Compound & Functional & Vertical distance across the interface [Å] \\
\hline
CoAl(110) on MgF2(100) (rutile structure) & r²SCAN+rVV10 & 2.27 \\
Ru(0001)/orthorhombic perovskite-type LaGaO$_3$(010) interface & r²SCAN+rVV10 & 1.74 \\
Ni(001) on MgTiO3(10−14) (ilmenite structure) & r²SCAN+rVV10 & 1.39 \\
Na(110)/ZrO$_2$(001) (baddeleyite type) interface & r²SCAN+rVV10 & 1.59 \\
Pt(111)/fluorite-type SrF$_2$(111) interface & r²SCAN+rVV10 & 2.53 \\
Pt(111) on NaCl(001) (rock salt structure) & r²SCAN+rVV10 & 2.72 \\
Pd(111)/Co2Si-type Ni$_2$Si(210) interface & r²SCAN+rVV10 & 1.64 \\
Ga(010)/wurtzite-type GaN(10$\bar{1}$0) interface & r²SCAN+rVV10 & 2.00 \\
Ti(0001)/ZrO$_2$(100) (polar orthorhombic hafnia type) interface & r²SCAN+rVV10 & 1.14 \\
Mo(110)/TiO$_2$(001) (anatase type) interface & r²SCAN+rVV10 & 1.38 \\
NiAl(110)/antifluorite-type Na$_2$O(111) interface & r²SCAN+rVV10 & 2.95 \\
In(101)/C(110) (diamond type) interface & r²SCAN+rVV10 & 1.95 \\
Cr(110)/scheelite-type CaWO$_4$(112) interface & r²SCAN+rVV10 & 1.29 \\
Ba(110)/rhombohedral oxyfluoride-type YOF(0001) interface & r²SCAN+rVV10 & 2.63 \\
Cu3Au(111) on ZrO2(101) (tetragonal zirconia structure) & r²SCAN+rVV10 & 2.06 \\
Co(0001)/fluorite-type CaF$_2$(111) interface & r²SCAN+rVV10 & 2.37 \\
Sn(100)/sinoite-type Si$_2$N$_2$O(110) interface & r²SCAN+rVV10 & 2.30 \\
In(101)/orthorhombic perovskite-type CaTiO$_3$(100) interface & r²SCAN+rVV10 & 2.37 \\
Ag(001)/SiC(110) (zinc blende type) interface & r²SCAN+rVV10 & 2.07 \\
Pt(111) on HfO2(001) (tetragonal zirconia structure) & r²SCAN+rVV10 & 2.02 \\
Ag(111)/lithium niobate-type LiTaO$_3$(11$\bar{2}$0) interface & r²SCAN+rVV10 & 2.15 \\
Ir(111)/TiO$_2$(001) (brookite type) interface & r²SCAN+rVV10 & 2.07 \\
Co(0001)/Ti-terminated Mn5Si3-type Ti$_5$Si$_3$(0001) interface & r²SCAN+rVV10 & 1.50 \\
CuPd(110)/Ga$_2$O$_3$(010) (β-gallia type) interface & r²SCAN+rVV10 & 2.00 \\